* Cu (Fm-3m), Zr migration by the vacancy mechanism, path: the lowest for long-range travel, on Cu's site, paired with a vacancy of Cu: RPBE (remark: the same calculation in PBEsol missed its lab check) migration volume (positive if pressure raises the barrier) 2.9 Å³, slope of the migration barrier with tensile biaxial strain in the (111) plane (minimum over orientations) -42 meV/%, slope of the migration barrier with tensile biaxial strain in the (111) plane (maximum over orientations) -16 meV/%, slope of the migration barrier with tensile strain under uniaxial stress along [100] (minimum over orientations) -58 meV/%, slope of the migration barrier with tensile strain under uniaxial stress along [100] (maximum over orientations) 42 meV/%
* free-standing HfO$_2$ slab (parent phase: monoclinic P21/c, orientation: (010), cation layers: 6), with 3 adsorbed H$_2$O per face in a 26 Å² surface unit cell: HSE06 on r2SCAN+rVV10 geometries (remark: not checked against measurements) energy relative to the bulk monoclinic (P21/c) phase and free H2O at 0 K -114.6 meV per cation
* one Nb atom on free-standing monolayer h-BN with a four-atom hole (one N and its three neighbours) whose 6 rim atoms each carry one H: HSE06+rVV10 on r2SCAN+rVV10 geometries (remark: the same calculation in r2SCAN+rVV10 missed its lab check; a lower state that displaces an atom of the sheet isn't counted) binding energy (at its deepest site, against the free atom, positive if bound) 0.93 eV, energy relative to an adatom on the pristine sheet (at its deepest site) -0.01 eV
* t-HfO$_2$:Gd (P42/nmc) with 12.5% Gd on the cation sublattice and 3.12% charge-compensating V_O on the O sublattice, cell and ions relaxed to zero stress, single Hf$_{28}$Gd$_4$O$_{62}$ SQS cell: HSE06 on r2SCAN+rVV10 geometries (remark: not checked against measurements; the tetragonal cell is distorted, and is tetragonal only on average; 4f levels left out) theoretical band gap (counting any defect levels) 6.0 eV